Calculated properties

According to r2SCAN meta-GGA, orthorhombic Zr8N8TeSe3 [Imm2] has a ΔE_mix vs. P63/mmc Zr2N2Se and P63/mmc Zr2N2Te of 9.030 meV atom⁻¹.